{"formula": "LaPd2Si2", "sg": "I4/mmm", "xc": "GGA-PBEsol", "net magnetic moment μ [Bohr magnetons per atom]": 0.0}
{"formula": "tetragonal BiAu₂Mg₃", "sg": "P4/mmm", "xc": "phonons alone in r2SCAN, at 300 K", "r2SCAN electron mean free path at 300 K [nm]": 8.7}
{"formula": "Th2PoTe", "sg": "Fm-3m", "xc": "r2SCAN+rVV10", "net magnetic moment μ [Bohr magnetons per atom]": 0.0}
{"formula": "cubic Ni₃MgB", "sg": "Pm-3m", "xc": "PET-OMat, Reuss's bound at 300 K (on a structure that the potential relaxed and DFT didn't)", "MLFF Reuss bound on the bulk modulus at T = 300 K [GPa]": 147}
{"formula": "orthorhombic CrLiSe₂", "sg": "Pnnm", "xc": "r²SCAN", "ΔE_f [eV/atom]": -1.0}
{"formula": "orthorhombic Sn₂AlLa", "sg": "Cmcm", "xc": "r²SCAN", "mean atomic volume [Å³ per atom]": 26}
{"formula": "rhombohedral HfMgF₆", "sg": "R-3", "xc": "r2SCAN+rVV10", "ε_s": 6}
{"formula": "monoclinic TiLi₄GeO₆", "sg": "C2/c", "xc": "r²SCAN", "ΔE_f [eV/atom]": -2.5}